DFT results

We ran r²SCAN on a Ga atom occupying an In lattice site neighboring a C atom occupying an O lattice site in bixbyite In₂O₃ (charge +2, C1 symmetry, local vibrational mode: the 2nd highest of 3 found about its light atoms) (remark: its lab check passed, but had no case like this) and found that its harmonic frequency is 1390 cm⁻¹ and its harmonic vibrational wavenumber after ¹²C → ¹³C isotopic substitution of the defect's C is 1357 cm⁻¹.

We ran r²SCAN on Be on Si's site next to interstitial F in 4H-SiC (P63mc) (4H polytype, charge -1, C1 symmetry, local vibrational mode: the 4th highest of 5, mostly of atoms other than the defect's F and Be, in a phonon gap) (remark: its lab check passed, but had no case like this) and found that its harmonic frequency is 704 cm⁻¹ and its ω_harm (one ¹²C → ¹³C, 1.84 Å from defect Be) is 693 cm⁻¹.

When the band of the Ru-F stretch of F bonded to Ru and W (mixed with the skeletal bend at W bonded to five F and O; 2 modes per cell) at the reacting site after the step WF6 → WF5* + F* on O/Ru(0001) at θ = 1/4 ML, hcp hollow sites, (2×2) (1.0 nm² per periodic cell) is calculated with PBEsol (remark: such values missed their lab check in r2SCAN+rVV10; the product may have lower forms), the mean harmonic wavenumber weighted by IR intensity is 318 cm⁻¹.

When C on O's site next to Ge on Zr's site in monoclinic ZrO2 (P21/c) (charge +4, at a 3-fold site of O, C1 symmetry, local vibrational mode: the 3rd highest of 3) is calculated with HSE06 at r2SCAN's lattice (remark: its lab check passed, but had no case like this), the harmonic frequency is 899 cm⁻¹.

We ran rev-vdW-DF2 on the band of the antisymmetric N-H stretch of weakly hydrogen-bonded NH2 bonded to Si (mixed with the symmetric N-H stretch of hydrogen-bonded NH2 bonded to Si; one mode per cell) at the reacting site before the step N-H* + SiMe3(NMe2) → N-SiMe3* + HNMe2 on amorphous Si₃N₄ surface carrying 4.3 × 10¹⁴ NH₂/cm² and 4.3 × 10¹⁴ NH/cm² (1.2 nm² per periodic cell) (remark: such values missed their lab check in r2SCAN+rVV10; one small patch, and a learned potential made the glass) and found that its harmonic vibrational frequency is 3408 cm⁻¹.

When the band of the antisymmetric C-H stretch of CH3 bonded to Si (4 modes per cell) at the reacting site after the step O-H* + SiMe3(OMe) → O-SiMe2(OMe)* + CH4 on (101)-oriented alpha-cristobalite SiO₂ with 4.9 Q3 Si-OH surface sites per nm² (1.6 nm² per periodic cell) is calculated with PBEsol (remark: such values missed their lab check in r2SCAN+rVV10; the product may have lower forms), the mean harmonic wavenumber weighted by IR intensity is 3044 cm⁻¹.

We ran PBEsol on the band of the bend of OH bonded to three Mg (mixed with the bend of OH bonded to Hf and three Mg; the 3rd highest in wavenumber of 4 such; 3 modes per cell) at the reacting site after the step O-H* + Hf(NMe2)4 → O-Hf(NMe2)3* + HNMe2 on MgO(111) covered with bridging OH at 13.1 per square nanometre (0.9 nm² per periodic cell) (remark: such values missed their lab check in r2SCAN+rVV10; the product may have lower forms) and found that its mean harmonic wavenumber weighted by IR intensity is 776 cm⁻¹.

We ran PBEsol at r2SCAN's lattice on a Li atom occupying a Ga lattice site neighboring a C atom occupying an O lattice site in β-Ga₂O₃ (charge +2, at a 6-fold site of Ga, 3-fold site of O and a 4-fold site of O, C1 symmetry, local vibrational mode: the highest of 3, mainly a stretch of O-C) (remark: its lab check passed, but had no case like this; the structure may be metastable in r2SCAN) and found that its harmonic frequency is 1353 cm⁻¹.